Calculated properties

At the HSE06 on r2SCAN geometries level, an O atom (bonded to 2 In, 1 Ga and 1 Zn; 2.88 Å from the defect) at interstitial H (charge -1; as H on metal; nearest metals In at 1.8 Å, Zn at 1.8 Å, In at 2.8 Å, Zn at 2.8 Å and Zn at 3.0 Å) in amorphous 3:1:2 indium-gallium-zinc oxide (remark: such values missed their lab check; a learned potential made the glass; usually not the lowest form at this charge; includes a lasting rearrangement of the glass) shows a NQCC C_Q for ¹⁷O of 3.57 MHz.
According to r2SCAN, an O atom (bonded to 2 In and 2 Zn; 3.24 Å from the defect) at an O vacancy holding one H (charge -1; as H on metal; the missing O was bonded to 4 Zn; nearest metals Zn at 1.9 Å, Zn at 2.1 Å, Zn at 2.1 Å, Zn at 2.8 Å and Zn at 3.0 Å) in amorphous 1:1:4 indium-gallium-zinc oxide (remark: such values missed their lab check; a learned potential made the glass; it may ionize in a larger cell; metals trap two of the electrons, and in HSE06 such forms are almost never as stable as charge +1) has a NQCC C_Q for ¹⁷O of -2.90 MHz and an asymmetry parameter η of the electric field gradient tensor of 0.10.
At the LAK on r2SCAN geometries level, an O atom (bonded to 4 Ga; 3.62 Å from the defect) at interstitial H (charge -1; as H on metal; nearest metals Ga at 1.6 Å, Ga at 2.8 Å, Ga at 2.9 Å, Ga at 3.0 Å and Ga at 3.2 Å) in amorphous Ga2O3 (remark: such values missed their lab check; a learned potential made the glass; usually not the lowest form at this charge) shows a NQCC C_Q for ¹⁷O of -2.39 MHz.
According to r2SCAN with semicore states, an O atom (bonded to 3 In at 2.02 to 2.13 Å) in amorphous In-Ga-Zn oxide (In:Ga:Zn = 10:1:1) (defect-free, quenched sample 2) (remark: such values missed their lab check; a learned potential made the glass) has a NQCC C_Q for ¹⁷O of 4.55 MHz.
At the LAK on r2SCAN geometries level, an O atom (bonded to 1 In and 2 Ga; 3.58 Å from the defect) at an O vacancy (charge +2; the missing O was bonded to 1 In, 1 Ga and 2 Zn; nearest metals Ga at 2.0 Å, Zn at 2.1 Å, Zn at 2.2 Å, In at 2.4 Å and Ga at 3.5 Å) in amorphous InGaZnO4 (remark: such values missed their lab check; a learned potential made the glass) shows a NQCC C_Q for ¹⁷O of 4.64 MHz.
According to HSE06 on r2SCAN geometries, an O atom (bonded to 2 Ga and 1 Zn; to 2 Ga and 2 Zn without the defect; 2.78 Å from the defect) at an O vacancy holding two H (charge +2; as one H on metal and a hydroxyl; the missing O was bonded to 1 Ga and 3 Zn; nearest metals Ga at 1.7 Å, Zn at 2.1 Å, Zn at 2.2 Å, Zn at 2.7 Å and Ga at 3.0 Å) in amorphous 1:3:2 indium-gallium-zinc oxide (remark: such values missed their lab check; a learned potential made the glass; includes a lasting rearrangement of the glass) has a NQCC C_Q for ¹⁷O of 5.26 MHz.
According to HSE06 on r2SCAN geometries, an O atom (bonded to 1 In and 2 Zn; to 1 In, 1 Ga and 2 Zn without the defect; 3.91 Å from the defect) at interstitial H (charge -1; as H on metal; nearest metals Zn at 1.7 Å, In at 2.0 Å, Zn at 2.4 Å, Ga at 3.2 Å and In at 3.2 Å) in amorphous 4:2:3 indium-gallium-zinc oxide (remark: such values missed their lab check; a learned potential made the glass; usually not the lowest form at this charge) has a NQCC C_Q for ¹⁷O of 4.62 MHz.
At the LAK on r2SCAN geometries level, an O atom (bonded to 4 In; to 3 In without the defect; 3.78 Å from the defect) at an O vacancy (charge +2; the missing O was bonded to 4 In; nearest metals In at 2.2 Å, In at 2.3 Å, In at 2.3 Å, In at 2.7 Å and In at 3.6 Å) in amorphous In2O3 (remark: such values missed their lab check; a learned potential made the glass; includes a lasting rearrangement of the glass) shows a NQCC C_Q for ¹⁷O of 2.00 MHz.
According to LAK on r2SCAN geometries, an O atom (bonded to 2 In and 1 Ga; 3.42 Å from the defect) at an O vacancy holding two H (charge +2; as one H on metal and a hydroxyl; the missing O was bonded to 1 In and 2 Ga; nearest metals Ga at 1.7 Å, Ga at 2.2 Å, In at 2.4 Å, In at 3.2 Å and Ga at 3.4 Å) in a-In-Ga-O (cation ratio In:Ga = 3:1) (remark: such values missed their lab check; a learned potential made the glass; includes a lasting rearrangement of the glass) has a NQCC C_Q for ¹⁷O of 5.05 MHz.
At the LAK on r2SCAN geometries level, an O atom (bonded to 3 In and 1 Zn; 2.43 Å from the defect) at interstitial H (charge -1; as H on metal; nearest metals In at 1.8 Å, In at 2.0 Å, In at 2.9 Å, In at 2.9 Å and In at 3.0 Å) in a-In-Zn-O (cation ratio In:Zn = 1:1) (remark: such values missed their lab check; a learned potential made the glass; usually not the lowest form at this charge; the sign means little, as η is near 1) shows a NQCC C_Q for ¹⁷O of -1.46 MHz.
At the HSE06 on r2SCAN geometries level, an O atom (bonded to 4 Zn; 2.72 Å from the defect) at interstitial H (charge -1; as H on metal; nearest metals Zn at 1.6 Å, Zn at 1.7 Å, Zn at 2.7 Å, Zn at 3.0 Å and Zn at 3.0 Å) in amorphous 1:3:6 indium-gallium-zinc oxide (remark: such values missed their lab check; a learned potential made the glass; usually not the lowest form at this charge) shows a NQCC C_Q for ¹⁷O of 2.09 MHz.
According to HSE06 on r2SCAN geometries, an O atom (bonded to 4 In; 2.96 Å from the defect) at an O vacancy holding one H (charge -1; as H on metal; the missing O was bonded to 3 In; nearest metals In at 1.5 Å, In at 2.1 Å, In at 2.4 Å, Zn at 2.4 Å and In at 3.6 Å) in a-In-Zn-O (cation ratio In:Zn = 2:1) (remark: such values missed their lab check; a learned potential made the glass; it may ionize in a larger cell; metals trap two of the electrons, and in HSE06 such forms are almost never as stable as charge +1; includes a lasting rearrangement of the glass) has a NQCC C_Q for ¹⁷O of 1.13 MHz.
At the r2SCAN level, an O atom (bonded to 1 Ga and 2 Zn; 3.32 Å from the defect) at an O vacancy (charge 0; the missing O was bonded to 2 Ga and 1 Zn; nearest metals Ga at 1.5 Å, Ga at 1.7 Å, Zn at 2.2 Å, Ga at 3.2 Å and Ga at 3.3 Å) in amorphous Ga-Zn oxide (Ga:Zn = 2:1) (remark: such values missed their lab check; a learned potential made the glass) shows a NQCC C_Q for ¹⁷O of 4.97 MHz and an asymmetry parameter η of the electric field gradient tensor of 0.34.
According to HSE06 on r2SCAN geometries, an O atom (bonded to 1 In, 1 Ga and 2 Zn; 3.37 Å from the defect) at interstitial H (charge -1; as a hydroxyl; nearest metals Zn at 2.6 Å, Zn at 2.6 Å, Ga at 2.6 Å, Ga at 2.6 Å and In at 2.9 Å) in amorphous In-Ga-Zn oxide (In:Ga:Zn = 1:1:2) (remark: such values missed their lab check; a learned potential made the glass; metals trap two of the electrons, and in HSE06 such forms are almost never as stable as charge +1; includes a lasting rearrangement of the glass) has a NQCC C_Q for ¹⁷O of -4.86 MHz.
According to r2SCAN, an O atom (bonded to 1 In, 2 Ga and 1 Zn at 1.92 to 2.26 Å) in amorphous 2:2:1 indium-gallium-zinc oxide (undefected host, quenched structure no. 2) (remark: such values missed their lab check; a learned potential made the glass) has a NQCC C_Q for ¹⁷O of -2.53 MHz and an asymmetry parameter η of the electric field gradient tensor of 0.50.
At the r2SCAN level, an O atom (of a hydroxyl; neighbours In at 2.24 Å (which has 6 O), In at 2.26 Å (6 O), In at 2.28 Å (3 O); H at 1.005 Å; 1.0 Å from the defect) at interstitial H (charge -1; as a hydroxyl; nearest metals In at 2.6 Å, Zn at 2.7 Å, In at 2.8 Å, Zn at 2.8 Å and Zn at 2.9 Å) in amorphous In-Zn oxide (In:Zn = 1:2) (remark: such values missed their lab check; a learned potential made the glass; metals trap two of the electrons, and in HSE06 such forms are almost never as stable as charge +1; includes a lasting rearrangement of the glass) shows a NQCC C_Q for ¹⁷O of -4.07 MHz and an asymmetry parameter η of the electric field gradient tensor of 0.27.
According to LAK on r2SCAN geometries, an O atom (bonded to 3 In and 1 Zn; 2.61 Å from the defect) at an O vacancy (charge +2; the missing O was bonded to 2 In and 2 Zn; nearest metals Zn at 2.0 Å, Zn at 2.4 Å, In at 2.4 Å, In at 2.7 Å and Zn at 3.0 Å) in amorphous 5:1:6 indium-gallium-zinc oxide (remark: such values missed their lab check; a learned potential made the glass) has a NQCC C_Q for ¹⁷O of 1.70 MHz.
According to HSE06 on r2SCAN geometries, an O atom (of a hydroxyl; neighbours Zn at 1.96 Å (which has 4 O), In at 2.10 Å (5 O); H at 0.975 Å; 0.97 Å from the defect) at interstitial H (charge -1; as a hydroxyl; nearest metals Zn at 2.4 Å, Zn at 2.5 Å, In at 2.5 Å, In at 2.9 Å and In at 3.3 Å) in amorphous In-Ga-Zn oxide (In:Ga:Zn = 5:1:3) (remark: such values missed their lab check; a learned potential made the glass; it may ionize in a larger cell; metals trap two of the electrons, and in HSE06 such forms are almost never as stable as charge +1; includes a lasting rearrangement of the glass) has a NQCC C_Q for ¹⁷O of -6.46 MHz and an asymmetry parameter η of the electric field gradient tensor of 0.59.
According to LAK on r2SCAN geometries, an O atom (bonded to 3 Ga; 3.59 Å from the defect) at an O vacancy (charge 0; the missing O was bonded to 2 Ga and 1 Zn; nearest metals Ga at 1.6 Å, Ga at 1.8 Å, Zn at 2.5 Å, Ga at 3.0 Å and Ga at 3.3 Å) in a-Ga-Zn-O (cation ratio Ga:Zn = 5:1) (remark: such values missed their lab check; a learned potential made the glass) has a NQCC C_Q for ¹⁷O of 5.71 MHz.
At the r2SCAN level, an O atom (bonded to 2 Ga and 1 Zn at 1.84 to 2.02 Å) in amorphous In-Ga-Zn oxide (In:Ga:Zn = 1:4:1) (defect-free, quenched sample 1) (remark: such values missed their lab check; a learned potential made the glass) shows a NQCC C_Q for ¹⁷O of 4.79 MHz and an asymmetry parameter η of the electric field gradient tensor of 0.69.
At the LAK on r2SCAN geometries level, an O atom (bonded to 1 In and 2 Ga; 2.71 Å from the defect) at an O vacancy holding one H (charge +1; as H on metal; the missing O was bonded to 4 Ga; nearest metals Ga at 1.8 Å, Ga at 2.0 Å, Ga at 2.2 Å, Ga at 2.2 Å and Ga at 3.3 Å) in a-In-Ga-O (cation ratio In:Ga = 1:2) (remark: such values missed their lab check; a learned potential made the glass) shows a NQCC C_Q for ¹⁷O of 4.54 MHz.
According to LAK on r2SCAN geometries, an O atom (bonded to 4 In at 2.17 to 2.32 Å) in amorphous 2:1:1 indium-gallium-zinc oxide (undefected host, quenched structure no. 3) (remark: such values missed their lab check; a learned potential made the glass) has a NQCC C_Q for ¹⁷O of -2.75 MHz.
At the LAK on r2SCAN geometries level, an O atom (bonded to 2 In and 2 Ga; 2.99 Å from the defect) at interstitial H (charge +1; as a hydroxyl; nearest metals In at 2.5 Å, Ga at 2.5 Å, In at 2.6 Å, Ga at 3.0 Å and Ga at 3.0 Å) in amorphous 1:2:1 indium-gallium-zinc oxide (remark: such values missed their lab check; a learned potential made the glass; includes a lasting rearrangement of the glass) shows a NQCC C_Q for ¹⁷O of -2.18 MHz.
According to LAK on r2SCAN geometries, an O atom (bonded to 4 In; 3.25 Å from the defect) at an O vacancy (charge 0; the missing O was bonded to 4 In; nearest metals In at 1.8 Å, In at 2.0 Å, In at 2.8 Å, In at 2.8 Å and In at 3.7 Å) in amorphous In-Zn oxide (In:Zn = 5:1) (remark: such values missed their lab check; a learned potential made the glass; the structure isn't a minimum in HSE06; it may ionize in a larger cell; includes a lasting rearrangement of the glass) has a NQCC C_Q for ¹⁷O of 1.64 MHz.